Calculated properties

Compound & Case & Method & Remark & Result \\
\hline
bare cobalt(0001) & reaction Ru(tmm)(CO)3 → C7H5O3Ru* + H* (by C-H scission; Ru(tmm)(CO)3 = tricarbonyl(trimethylenemethane)ruthenium) at a full inhibitor layer of ethanol (bound by EtOH → C2H5O* + ½ H2; 5.4 per nm²), less one molecule per cell,, 1.47 nm² cell, gas at 10 Pa & transition-state theory on rev-vdW-DF2//r2SCAN+rVV10 & not checked against measurements; assumes that the H is carried off; from a constrained structure, not a true saddle; the inhibitors move aside, over an unknown barrier; the reference layer relaxed to a lower form; the top may be a constrained point on the way into the layer; with estimated vibrations & log10(r$_{net}$ / s⁻¹) per site at 150 °C, competing reactions neglected -9.0; log10(r$_{net}$ / s⁻¹) per site at 250 °C, competing reactions neglected -7.7; log10(r$_{net}$ / s⁻¹) per site at 350 °C, competing reactions neglected -6.7 \\
bare molybdenum(110) & reaction MoCl5 → MoCl5* (between the inhibitors) at a full inhibitor layer of pivalic acid (bound by tBuCOOH → C5H9O* + O* + ½ H2; 2.6 per nm²), 1.54 nm² cell, gas at 10 Pa & transition-state theory on rev-vdW-DF2//r2SCAN+rVV10 & not checked against measurements; from a constrained structure, not a true saddle; other bonds change too; the adsorbed precursor is ionized, so this holds only at about one per cell; the product can fall back, so it assumes a further step that takes 1 s; the top may be a constrained point on the way into the layer; with estimated vibrations & log10(r$_{net}$ / s⁻¹) per site at 250 °C, competing reactions neglected -2.3; log10(r$_{net}$ / s⁻¹) per site at 400 °C, competing reactions neglected -5.0; log10(r$_{net}$ / s⁻¹) per site at 550 °C, competing reactions neglected -6.6 \\
non-crystalline HfO$_2$ with 6.7 surface OH groups per square nanometer & reaction O-H* + InMe3 → O-InMe2* + CH4 (InMe3 = trimethylindium), 1.19 nm² cell, gas at 10 Pa & transition-state theory on r2SCAN+rVV10 & this method missed its lab check on sticking probabilities; one patch of a glass that a learned potential made & log10(r$_{net}$ / s⁻¹) per site at 150 °C, competing reactions neglected 4.3; log10(r$_{net}$ / s⁻¹) per site at 250 °C, competing reactions neglected 4.3; log10(r$_{net}$ / s⁻¹) per site at 350 °C, competing reactions neglected 4.2; log10(r$_{net}$ / s⁻¹) per site at 450 °C, competing reactions neglected 3.9 \\
bare tungsten(110) & reaction HfCp(NMe2)3 → Hf(C5H5)(NMe2)2* + NMe2* (HfCp(NMe2)3 = (cyclopentadienyl)tris(dimethylamido)hafnium) at a full inhibitor layer of C6H6 (bound by C6H6 → C6H5* + ½ H2; 2.7 per nm²), 1.48 nm² cell, gas at 10 Pa & transition-state theory on r2SCAN+rVV10 & not checked against measurements; from a constrained structure, not a true saddle; the final products' energy is unknown; the inhibitors move aside, over an unknown barrier; with estimated vibrations & log10(r$_{net}$ / s⁻¹) per site at 150 °C, competing reactions neglected -33.0; log10(r$_{net}$ / s⁻¹) per site at 250 °C, competing reactions neglected -28.0; log10(r$_{net}$ / s⁻¹) per site at 350 °C, competing reactions neglected -24.7 \\